Calculated properties

We ran PBE0-D3(BJ)//ωB97X-D3(BJ) on the gas-phase dissociative ionization e⁻ + AsH(NEt2)2 → As(NEt2)2 + H⁺ + 2 e⁻ (remark: not checked against measurements) and found that its thermochemical threshold at 0 K is 16.35 eV. When the band of the O-H stretch of hydrogen-bonded OH bonded to Hf and Si (one mode per cell) at the reacting site before the step O-HfBr3* + NH3 → O-HfBr2(NH2)* + HBr (earlier: HfBr4 binds at O-H and loses Br as HBr) on α-cristobalite SiO2(101) with 4.9 single silanols per nm² (1.6 nm² cell) is calculated with PBEsol, the ⟨d⟩ of the stretching bonds is 0.999 angstrom. When a suspended (101)-oriented film, 1.19 nm in thickness, of MoSi2 (space group I4/mmm) (atomic layers: 12, termination: Si on Mo (both surfaces), as-cut outer layer spacing: 0.99 Å, adsorbate: O (ordered, top surface), coverage: 7.4 atoms/nm²) is calculated with r2SCAN (remark: this method missed its lab check on elements' work functions), the average work function of the top and bottom surfaces is 5.81 eV. We ran harmonic transition-state theory on RPBE//rev-vdW-DF2 on the conversion of adsorbed CHCCHCHCHCC and adsorbed oxygen into adsorbed CCCHCHCHCC and adsorbed OH on Rh(100) and found that its log10 of the forward rate coefficient in s⁻¹ per surface site at 200 °C, for unit coverages of the reactants is -0.2, its log10 of the forward rate coefficient in s⁻¹ per surface site at 300 °C, for unit coverages of the reactants is 2.0, its log10 of the forward rate coefficient in s⁻¹ per surface site at 400 °C, for unit coverages of the reactants is 3.7 and its log10 kb (s⁻¹ per site, unit coverages) at 300 °C is 3.6. We ran ωB97M-V/SMD//B3LYP-D4 on Si-O bond breaking by HF in the water-solvated Si(CH3)(OH)2-OSiH3 cluster model of a low-permittivity organosilicate (with 2 extra explicit water molecules and 1 M etchant, via an associative route) (remark: this method missed its lab check) and found that its electronic energy of the entrance-channel complex relative to the separated-reactant asymptote is -34.9 kJ mol⁻¹, its electronic energy of the first transition structure (Si–F formation accompanied by 2 H transfers) measured from the reactants at infinite separation is 8.1 kJ mol⁻¹, its relative electronic energy of the first intermediate (adduct, separated reactants = 0) is -0.4 kJ mol⁻¹, its electronic energy change from the isolated reactants to transition state 2 (2 transfers of hydrogen) is 3.4 kJ mol⁻¹, its electronic energy of the addition intermediate Int2 relative to the separated-reactant asymptote is -19.8 kJ mol⁻¹ and its E_elec(TS3, Si–O cleavage) − ΣE_elec(isolated reactants) is -18.8 kJ mol⁻¹. We ran rev-vdW-DF2 on SiH2I on Co/Si-terminated CoSi(100) with preadsorbed acac (2.6 nm⁻²) (1.56 nm² cell, acac: acetylacetonate) (remark: this method missed its lab check on clean surfaces) and found that its energy of formation from SiH4(g), HI(g) and H2(g) is -1.33 eV. We ran optB86b-vdW on r2SCAN geometries on iron diffusion via vacancies in Pd2Si (space group P-62m) (substituting for Pd, as a complex with a vacant Pd site) (remark: not checked against measurements) and found that its solute–vacancy binding energy (positive = attractive) is 0.08 eV. We ran LAK on r2SCAN geometries on an O atom (bonded to 2 Ga and 1 Zn; 3.47 Å from the defect) at an O vacancy holding one H (charge -1; as H on metal; the missing O was bonded to 1 In, 2 Ga and 1 Zn; nearest metals Zn at 1.6 Å, Ga at 2.0 Å, Ga at 2.1 Å, In at 2.5 Å and Ga at 2.9 Å) in amorphous oxide with a metal composition of In:Ga:Zn = 2:3:1 (remark: such values missed their lab check; a learned potential made the glass; it may ionize in a larger cell; metals trap two of the electrons, and in HSE06 such forms are almost never as stable as charge +1) and found that its ¹⁷O quadrupole coupling constant (C_Q) is 4.34 MHz. When an O atom (bonded to 3 Ga; 2.86 Å from the defect) at an O vacancy (charge 0; the missing O was bonded to 3 Ga; nearest metals Ga at 1.6 Å, Ga at 1.6 Å, Ga at 2.7 Å, Ga at 3.1 Å and Ga at 3.6 Å) in Ga2O3 (amorphous) is calculated with r2SCAN (remark: not checked against measurements; a learned potential made the glass; with the core hole its sign may differ), the O 1s XPS binding energy shift (initial-state approximation) referenced to the mean of all O sites in the defect-free film is 0.51 eV and the O 1s BE shift (initial state only, same atom, defective minus pristine) is 0.12 eV. When CCCC(CF)O* → CCCC(C)O* + F* on θ-CuAl2(101) (Al/Cu-terminated) is calculated with rev-vdW-DF2 (remark: this method missed its lab check; the surface itself rearranges; the barrier may be far too high, as the top wasn't joined to the reactant; no saddle, as the path falls straight to the products), the proposed-path barrier height above the adsorbed initial state is 0.69 eV. When the antipolar Pbca phase of Hf0.5Zr0.5O2 with Ga and V substituted on 9.38% and 9.38% of the cation sites, respectively (0 GPa, Hf13Zr13Ga3V3O64 quasirandom supercell, single configuration) is calculated with HSE06 on r2SCAN+rVV10 geometries (remark: not checked against measurements), the offset of the highest occupied level from that of the polar Pca2_1 phase, aligned at the anions is 0.10 eV and the ΔEC relative to the polar Pca21 phase (aligned at the anions) is -0.03 eV. When an interstitial fluorine impurity just beneath the (110) face of tungsten (weakest-bound F at 10.5 atoms/nm² (6/cell), most stable subsurface site at depth ≤ 2.15 Å, others still adsorbed) is calculated with rev-vdW-DF2, the z(F) − z(top atoms of clean surface) is -0.67 angstrom, the minimum F–W interatomic distance is 2.02 angstrom, the d(F–nearest F) is 2.37 angstrom, the nearest-neighbor F–F distance between this atom and the rest of the layer is 2.37 angstrom and the Bader net atomic charge Q(F) is -0.81 e. We ran HSE06 on r2SCAN geometries on an O atom (bonded to 3 In and 1 Zn; 3.27 Å from the defect) at an O vacancy holding one H (charge -1; as H on metal; the missing O was bonded to 1 In, 1 Ga and 1 Zn; nearest metals Zn at 1.7 Å, In at 2.0 Å, Ga at 2.6 Å, Ga at 3.4 Å and Ga at 3.6 Å) in InGaZnO4 quenched into the amorphous state at 3 K ps⁻¹ (remark: such values missed their lab check; a learned potential made the glass; metals trap two of the electrons, and in HSE06 such forms are almost never as stable as charge +1) and found that its ¹⁷O quadrupole coupling constant (C_Q) is 2.44 MHz. When Si (space group P6_3/mmc) (hexagonal-diamond structure, in shear on (0001) along [2-1-10], other stresses relaxed) is calculated with r2SCAN, the bond length d of the most stretched Si–Si pair at a shear strain of 17.5% is 2.401 angstrom, the bond length d of the most stretched Si–Si pair at a shear strain of 21% is 2.407 angstrom, the bond length d of the most stretched Si–Si pair at a shear strain of 24.5% is 2.411 angstrom, the bond length d of the most stretched Si–Si pair at a shear strain of 28% is 2.412 angstrom and the bond length d of the most stretched Si–Si pair at a shear strain of 31.5% is 2.407 angstrom. When a calcium-on-aluminum substitution in 2H-AlN (charge +1, spin 1, about Cs symmetry, nucleus: Al with 4 N at 1.85 to 1.94 Å, 1.94 Å from the atom with the most spin, mean of 2 alike) is calculated with HSE06 (remark: the isotropic part lacks core polarization), the aluminum-27 A-tensor principal value closest to zero is -10.2 MHz, the principal ²⁷Al hyperfine coupling of second-largest magnitude is -11.5 MHz and the principal ²⁷Al hyperfine coupling of largest magnitude is -11.8 MHz. When an intact Si–O bond near the interface between SiO2 and Si(001) (0.5 Å into the Si from interface 1, total charge 0, reaction: Si-O + H2O → Si-OH + H-O) is calculated with r2SCAN + transition-state theory with a kT/h prefactor (remark: one path at one site in one model; not checked against measurements), the common logarithm of the forward rate coefficient in s⁻¹, with zero-point correction, at 125 °C is -5.1, the common logarithm of the forward rate coefficient in s⁻¹, with zero-point correction, at 400 °C is 2.5, the log10 of the ZPE-corrected reverse rate constant in s⁻¹ at 125 °C is 4.3 and the log10 of the ZPE-corrected reverse rate constant in s⁻¹ at 400 °C is 8.0.